Simulation summary

MoZrN2 in P4/mmm, on the lattice of HfZrN2; GGA-PBE; density of states within about 0.2 eV of the Fermi level: 0.752 states/eV per atom; mean Fermi velocity: 4.528 10⁵ m/s
α′-InAg₃; r²SCAN; density of states within about 0.2 eV of the Fermi level: 0.286 states/eV per atom; mean Fermi velocity: 13.05 10⁵ m/s